- ScRh2Si2 (I4/mmm): PBEsol elastic stiffness coefficient c33 312.4 GPa, elastic stiffness coefficient c44 71.39 GPa, direction-averaged Drude plasma frequency 4.366 eV, Drude ħω_p (ab-plane component) 3.763 eV, intraband plasma frequency ω_p (E ∥ c) 5.373 eV, direction-averaged resistivity scaling figure of merit (ρ_0λ) 14.59 10⁻¹⁶ Ω m²
- PbCd3Se2S2 (C2, #5), +4.5% shear strain between [001] and [010]: PBEsol (remark: without LO-TO splitting) highest-frequency Γ mode without LO–TO splitting 286 1/cm
- In2Ga3BN6 (Pmm2, #25): PET-MAD-S 1.6 (machine-learned potential) V/N 11.6 Å³ per atom
- 2H-ScCuO2 (P63/mmc): PBEsol+U calculated band gap 2.93 eV [lab value: ScCuO2 (phase not stated): band gap = 3.5 eV]